Computed values

Q: What does r2SCAN meta-GGA give for the (101̄4) rhombohedral NaTaN₂ surface (R3̄m)?
A: The VBM depth below vacuum is 4.22 eV.

Q: What does r2SCAN+rVV10 give for the (210) cubic K₂BiTaO₆ surface (Fm3̄m)?
A: The VBM depth below vacuum is 5.17 eV.

Q: What does r2SCAN meta-GGA give for the (0001) hexagonal NaReN₂ surface (P6₃/mmc)?
A: The VBM depth below vacuum is 2.52 eV.

Q: What does r2SCAN+D4 give for the (102) tetragonal ThNF surface (P4/nmm)?
A: The VBM depth below vacuum is 4.90 eV.